Calculated properties

Q: What does SevenNet-0 (machine-learned potential) give for HfZr2N3 (space group P-3m1)?
A: The mean atomic volume is 12 Å^3/atom.

Q: What does rev-vdW-DF2 give for FeCo3 (space group Pmm2) (+1% (001) biaxial strain)?
A: The calculated band gap is 0.0 eV.